{"compound": "Rb2BePo2", "space_group": "Ibam", "method": "HSE", "calculated band gap [eV]": 2.30}
{"compound": "Ba3WO5Cl2", "space_group": "Cmcm, orthorhombic", "method": "HSE", "calculated band gap [eV]": 5.14}
{"compound": "GaSe2", "space_group": "Pm, monoclinic", "method": "HSE", "calculated band gap [eV]": 0.80}
{"compound": "Sr2GaO3Cl", "space_group": "P4/nmm, tetragonal", "method": "r²SCAN", "calculated band gap [eV]": 3.09}
{"compound": "Cs2MnCr3F12", "space_group": "R-3m, rhombohedral", "method": "HSE", "calculated band gap [eV]": 0.00}
{"compound": "ordered K0.5Na0.5OH", "space_group": "I4/mcm, tetragonal", "method": "HSE", "calculated band gap [eV]": 5.41}
{"compound": "C16H15NOS", "space_group": "Cc", "method": "HSE", "calculated band gap [eV]": 4.62}
{"compound": "KGeH", "space_group": "P2_1/m, monoclinic", "method": "HSE", "calculated band gap [eV]": 1.07}